Simulation summary

low-density a-InGaZnO<sub>4</sub> model with ρ = 5.53 g·cm⁻³, O atom (bonded to 1 In and 3 Zn; 2.81 Å from the defect) at interstitial H (charge -1; as a hydroxyl; nearest metals Zn at 2.3 Å, Zn at 2.4 Å, Ga at 3.0 Å, In at 3.0 Å and Zn at 3.0 Å) by DFT (r2SCAN) (remark: such values missed their lab check; a learned potential made the glass; metals trap two of the electrons, and in HSE06 such forms are almost never as stable as charge +1; includes a lasting rearrangement of the glass; the sign means little, as η is near 1) -> nuclear quadrupole coupling constant C_Q of ¹⁷O 3.56 MHz, electric field gradient asymmetry parameter 0.90
α-cristobalite SiO2(101) with 4.9 single silanols per nm², etch step (*O)3SiF + H2(g) → (*O)2SiHF + *OH (H2 breaking the Si-O back bond), 1.63 nm² cell by RPBE//r2SCAN+rVV10 (remark: r2SCAN+rVV10 missed its lab check on barriers) -> E<sub>a</sub> (from the adsorbed state) 2.56 eV, relative TS energy (separated reactants = 0) 2.58 eV, reverse barrier 0.87 eV